First-principles data

r²SCAN run on Sr5Zn6 [Cmmm] finished: average volume per atom = 29.7 Å3/atom
r²SCAN run on Na2CdTeS [Ima2] finished: magnetization M = 0.00 μB/atom
HSE run on Li2Sn2S3 [C2/m] finished: calculated smallest direct gap = 1.57 eV
r²SCAN run on Mg4NiBi [C2/c] finished: average volume per atom = 22.3 Å3/atom
HSE run on α-europium(II) metaborate finished: calculated smallest direct gap = 2.47 eV
r2SCAN+DMFT at 600 K with a fixed double counting, paramagnetic, with an assumed rate for phonons run on SmMn6Sn4Ge2 [P6/mmm] finished: electrical resistivity at 600 K from dynamical mean-field theory = 230 μΩ cm, thermopower at 600 K from DMFT = -5 uV/K
HSE run on ordered Mg0.5Cd0.25Zn0.25S [Pmn21] finished: calculated smallest direct gap = 3.59 eV
r²SCAN run on BaAu2O4 [I41/a] finished: bulk modulus B0 = 104 GPa
PBEsol, from the Fermi surface run on Zr3HgO [Pm-3m] finished: mean intraband plasma frequency = 3.61 eV
r2SCAN+rVV10 run on Pd3Tl2S2 [R-3m] finished: plasma frequency along the a axis = 2.95 eV, ħω_p,b = 2.95 eV, intraband plasma frequency for c-axis polarisation = 2.76 eV, largest principal plasma frequency = 2.95 eV
the bands' velocities (r2SCAN, with PBEsol's spin-orbit correction) run on HfPd5 [Cmmm] finished: plasma energy ħω_p calculated with r2SCAN, including any SOC shift = 4.15 eV
HSE06, with r2SCAN's spin-orbit correction run on Hg3ZrSe2Cl6 [P21/c] finished: calculated photodiode Eg = 3.80 eV
HSE run on ordered Sr0.5Ca0.5AlSiN3 [P1] finished: calculated bandgap energy = 4.63 eV
Boltzmann equation in the hybrid HSE06 run on Ba2ZnN2 [I4/mmm] finished: wave-like tunneling fraction of κL at 300 K from the Boltzmann transport equation with HSE06 = 8.34 %, lattice thermal conductivity anisotropy ratio κ_max/κ_min at 300 K (BTE, HSE06) = 1.16, smallest principal value of the lattice thermal conductivity tensor at 300 K (HSE06) = 2.29 W/(m·K), phonon ⟨Γ/ω⟩ at 300 K (HSE06, BTE) = 5.16 %, orientationally averaged κph at T = 300 K from the BTE with HSE06 force constants = 2.41 W/(m·K)
r²SCAN run on Y3Cu2Al7 [R-3m] finished: principal plasma energy ratio ħω_p,mid/ħω_p,max = 1, fraction of incident solar radiation absorbed by a flat surface = 41 %, visible light transmission (VLT) at 10 nm film thickness = 15.4 %, negative of the ratio of the real to the imaginary part of the permittivity at 555 nm = 0.03, reflectance at 555 nm = 59 %, polarised reflectance contrast ΔR at 555 nm = 0 points
r2SCAN+rVV10 run on HfTaSe [P4/nmm] finished: average volume per atom = 19.9 Å3/atom
r2SCAN+rVV10 run on Ga5GeAs3Te [P1] finished: lattice thermal conductivity along the a axis at 300 K from the Boltzmann transport equation with r2SCAN = 16.24 W/(m·K), lattice thermal conductivity along the b axis at 300 K (BTE, r2SCAN) = 16.05 W/(m·K), lattice thermal conductivity along [001] at 300 K obtained by solving the BTE with r2SCAN force constants = 16.09 W/(m·K), phonon mean-free-path at a normalised accumulated thermal conductivity of 0.5 at 300 K (Peierls–Boltzmann equation, r²SCAN) = 179.8 nm, κL (avg., isotopically pure, 300 K, r2SCAN-BTE) = 16.49 W/(m·K), 4-phonon to total scattering rate ratio for heat-carrying modes (phonon BTE, r2SCAN, 300 K) = 8.1 %
PBE0 run on Sr2Hf3O8 [C2/m] finished: calculated bandgap energy = 6.70 eV
r2SCAN+U run on Fe2WO6 [P42/mnm] finished: phonon mean free path at 50% cumulative lattice thermal conductivity at 300 K (BTE, r2SCAN+U) = 27.6 nm, Γ_4ph/Γ_total of heat-carrying phonons at 300 K (r2SCAN+U, BTE) = 10.1 %, normalised phonon thermal conductivity κph/κph,bulk at grain size d = 50 nm and T = 300 K (r2SCAN+U) = 58.9 %
r2SCAN+rVV10 run on Dy2(CN2)3 [C2/m] finished: volumetric mass density = 5.37 g cm⁻³, energy relative to the most stable decomposition products = -222 meV per atom
r²SCAN run on Y3Au3Sb4 [I-43d], (110) surface finished: surface energy = 0.97 J/m²
r²SCAN run on Co4Zn [I4/m], (211) surface finished: electron work function = 4.36 eV
HSE run on Sr3Sc4O9 [R3], temperature: 300 finished: κL along the highest-κL direction (BTE, HSE06, 300 K) = 2.78 W/(m·K), direction-averaged LTC in the isotopically pure limit at 300 K (phonon BTE at the HSE06 level) = 2.40 W/(m·K), HSE06-BTE ratio of four-phonon to total scattering for heat-conducting modes at T = 300 K = 10.6 %, cutoff MFP giving half of the total lattice thermal conductivity at 300 K by the BTE with the HSE06 hybrid functional = 17.8 nm, a-axis lattice thermal conductivity at 300 K (BTE, HSE06) = 2.21 W/(m·K), b-axis lattice thermal conductivity at 300 K (HSE06, phonon BTE) = 2.21 W/(m·K)
r²SCAN run on Sr2La2O5 [C2/c], temperature: 300 finished: κL along the highest-κ direction at 300 K (r2SCAN, BTE) = 4.74 W/(m·K), κL (avg., isotopically pure, 300 K, r2SCAN-BTE) = 3.04 W/(m·K), 4-phonon to total scattering rate ratio for heat-carrying modes (phonon BTE, r2SCAN, 300 K) = 10.4 %, phonon mean-free-path at a normalised accumulated thermal conductivity of 0.5 at 300 K (Peierls–Boltzmann equation, r²SCAN) = 8.8 nm, lattice thermal conductivity along the a axis at 300 K from the Boltzmann transport equation with r2SCAN = 4.74 W/(m·K), lattice thermal conductivity along the b axis at 300 K (BTE, r2SCAN) = 2.52 W/(m·K)